Computed values

* amorphous indium gallium zinc oxide with an atomic ratio of In:Ga:Zn = 1:3:2, Ga atom (bonded to 4 O; 3.34 Å from the defect) at interstitial H (charge +1; as a hydroxyl; nearest metals Zn at 2.4 Å, Ga at 2.4 Å, In at 2.7 Å, Zn at 3.1 Å and In at 3.1 Å): r2SCAN (remark: not checked against measurements; a learned potential made the glass; without the cell's charged background, about 0.2 eV higher per unit of positive charge; with the core hole its sign may differ) initial-state Ga 1s core-level shift (CLS) from the mean Ga binding energy in the defect-free film -0.12 eV, initial-state Ga 1s core-level binding energy shift relative to the same atom in the defect-free structure 0.01 eV
* amorphous Ga-Zn oxide (Ga:Zn = 1:1), Ga atom (bonded to 4 O; 3.27 Å from the defect) at an O vacancy holding one H (charge -1; as H on metal; the missing O was bonded to 2 Ga and 1 Zn; nearest metals Ga at 1.9 Å, Zn at 1.9 Å, Ga at 2.4 Å, Zn at 3.2 Å and Ga at 3.3 Å): r2SCAN (remark: not checked against measurements; a learned potential made the glass; metals trap two of the electrons, and in HSE06 such forms are almost never as stable as charge +1; without the cell's charged background, about 0.2 eV higher per unit of positive charge; with the core hole its sign may differ) initial-state Ga 1s core-level shift (CLS) from the mean Ga binding energy in the defect-free film -0.27 eV, initial-state Ga 1s core-level binding energy shift relative to the same atom in the defect-free structure -0.45 eV
* a-InGaZnO4, Ga atom (bonded to 4 O; 3.87 Å from the defect) at an O vacancy (charge +2; the missing O was bonded to 2 Ga and 1 Zn; nearest metals Ga at 2.3 Å, Zn at 2.4 Å, Ga at 2.4 Å, Ga at 3.1 Å and In at 3.5 Å): r2SCAN (remark: not checked against measurements; a learned potential made the glass; without the cell's charged background, about 0.2 eV higher per unit of positive charge; with the core hole its sign may differ) initial-state Ga 1s core-level shift (CLS) from the mean Ga binding energy in the defect-free film -0.03 eV, initial-state Ga 1s core-level binding energy shift relative to the same atom in the defect-free structure 0.07 eV
* amorphous In-Ga oxide (In:Ga = 1:5), Ga atom (bonded to 4 O; 2.63 Å from the defect) at an O vacancy holding two H (charge +2; as one H on metal and a hydroxyl; the missing O was bonded to 3 Ga; nearest metals Ga at 2.0 Å, Ga at 2.2 Å, Ga at 2.6 Å, Ga at 3.2 Å and Ga at 3.4 Å): r2SCAN (remark: not checked against measurements; a learned potential made the glass; without the cell's charged background, about 0.2 eV higher per unit of positive charge; with the core hole its sign may differ) initial-state Ga 1s core-level shift (CLS) from the mean Ga binding energy in the defect-free film 0.28 eV, initial-state Ga 1s core-level binding energy shift relative to the same atom in the defect-free structure 0.03 eV